Simulation summary

formula; space group; method; result
Mg6Ga5Al; Immm, No. 71; DFT (r2SCAN); formation enthalpy -0.10 eV atom⁻¹
ScCoRu2C; P4/mmm, No. 123; DFT (r2SCAN); "Sc 3d orbital occupancy per atom 1.8; occupied Sc 3d band centre relative to E_F -2.39 eV; Co 3d orbital occupancy per atom 7.6; occupied Co 3d band centre relative to E_F -2.47 eV; Ru 4d orbital occupancy per atom 7.2; occupied Ru 4d band centre relative to E_F -2.57 eV"